Crystal & Symmetry & Case & Functional & Remark & Result \\
\hline
Na2Ba2UO2S4 & P-1, #2 & +1.5% equibiaxial strain in (001) & DD-r2SCANH & - & calculated band gap 3.18 eV \\
HgPbS2 & P-4m2 & - & DFT (PBEsol) & without LO-TO splitting & top optical phonon 251 cm-1 \\
ScGaInBN4 & Pm, #6 & - & AM05 & doubtful: it includes the strain energy of another functional's geometry & energy of formation -0.55 eV/atom \\
Al6N2P3As & Cm, #8 & - & DFT (LDA) & doubtful: it includes the strain energy of another functional's geometry & energy of formation -0.80 eV/atom \\
CsK2Ag3C6 & C2/m & - & MACE-MPA-0 (machine-learned potential) & - & volume 26.8 Å³/atom \\
ordered InTa0.5Nb0.5O4 & P2, #3 & +2.4% biaxial (010) strain at constant perpendicular cell length & DFT (PBEsol) & - & calculated smallest direct gap 3.248 eV \\
ordered Ta0.5Nb0.5C & P-3m1, #164 & at 4 GPa & DFT (r2SCAN) & - & change in volume -1.506 % \\
CoAgCuAl5 & P3m1, #156 & - & hybrid DFT (HSE06) & - & density of states within about 0.2 eV of the Fermi level 0.225 states/eV per atom \\